DFT results

- Ag2PS3 in Imm2: HSEsol computed energy band gap 0.00 eV
- ordered RuOI₀.₅Br₁.₅ in P1, in the unit cell of Nb₂O₂IBr₃: HISS computed energy band gap 0.00 eV
- KBeSb in P6̄m2: QSGW computed energy band gap 1.76 eV
- CdAgGaSe₂S in P1: DD-PBE0 computed energy band gap 1.01 eV
- Cd5SSe2Te2 in R3m: M05 computed energy band gap 2.03 eV
- InAlN2 in R-3m, at 7.5 GPa: SCAN computed energy band gap 2.73 eV; vs experimental value: Al0.5In0.5N (alloy, wurtzite, P63mc): optical gap = 2.56 eV (film, sputtered on sapphire, degenerate n-type 10^20-10^21 cm-3, Burstein-Moss shifted)
- Fr2ZnF5 in P4/mmm: HSE06 computed energy band gap 0.00 eV
- W₂AlNi in Pmm2, in the unit cell of W₂IrNi: HISS computed energy band gap 0.00 eV
- Mg5ZnO6 in P-6m2, at 2 GPa: PBEsol0 computed energy band gap 5.08 eV
- ordered Cs₂RbP₀.₅As₀.₅ in P6̄m2: HSE06 computed energy band gap 0.48 eV
- V₅Ge in Cmmm: HSE06 computed energy band gap 0.00 eV
- Re₃Al₂Si₄ in C2: revTPSS computed energy band gap 0.00 eV
- VAu₄ in I4/mmm, ε_biax = -3% in the (001) plane: HSE03 computed energy band gap 0.00 eV
- BaIn₂Te₂Se₂ in C2: HSE06 computed energy band gap 2.31 eV
- Y3Ga2InN6 in C2/m: r2SCAN+D3(BJ)-ATM computed energy band gap 0.60 eV
- RbK₂ReO₄ in I4̄, 15 GPa: HISS computed energy band gap 4.49 eV
- BaSe in Fm3̄m, in the unit cell of PbSe: AM05 computed energy band gap 1.67 eV; vs experimental value: unstrained BaSe (NaCl type, Fm-3m): band gap = 3.42 eV (single crystal, 2 K, indirect, X conduction band to Γ valence band)
- Mg4PdTl in I422: HSE12s+SOC computed energy band gap 0.00 eV
- RbLi₂Bi in Pmmn, in the unit cell of CsLi₂Bi: HSE06 computed energy band gap 0.50 eV
- Nb3WCN2 in Imm2: HISS computed energy band gap 0.00 eV
- AgHf₂Ti in P4/mmm: HISS computed energy band gap 0.00 eV
- La₆InAgZn₄ in I4/mmm, -1.2% [001] uniaxial strain: HSE06 computed energy band gap 0.00 eV
- VRuPtPd in Pmmm: SCAN computed energy band gap 0.00 eV
- TaPd₂ in Immm: optPBE-vdW computed energy band gap 0.00 eV